- trigonal MgGeIrO6 (space group #163): DFT-r2SCAN formation enthalpy -1.6 eV per atom